the second transition state in the aqueous cleavage of the Ge-F bond of Ge(OH)3-F by H3PO4 (3 further explicit waters, etchant at 1 mol/L, associative path; at this point: Ge-F breaks and H transfer) was studied in ωB97M-V/SMD//B3LYP-D4, where its bond order (Wiberg) of the Ge–F linkage to the departing fragment equals 0.14, its IAO charge on the central Ge atom equals 1.79 e and its IAO charge q(F) of the leaving atom equals -0.64 e. the first transition state in the aqueous cleavage of the Ge-F bond of Ge(OH)3-F by H3PO4 (3 further explicit waters, etchant at 1 mol/L, associative path; at this point: Ge-O forms and 2 H transfers) was studied in ωB97M-V/SMD//B3LYP-D4, where its bond order (Wiberg) of the Ge–F linkage to the departing fragment equals 0.58, its IAO charge on the central Ge atom equals 1.82 e, its IAO charge q(F) of the leaving atom equals -0.60 e and its Wiberg bond index of the forming Ge–O bond equals 0.21. the first transition state in the aqueous cleavage of the Ge-F bond of Ge(OH)3-F by OH⁻ (3 further explicit waters, etchant at 1 mol/L, associative path; at this point: Ge-O forms and 2 H transfers) was studied in ωB97M-V/SMD//B3LYP-D4, where its bond order (Wiberg) of the Ge–F linkage to the departing fragment equals 0.58, its IAO charge on the central Ge atom equals 1.79 e, its IAO charge q(F) of the leaving atom equals -0.60 e and its Wiberg bond index of the forming Ge–O bond equals 0.09.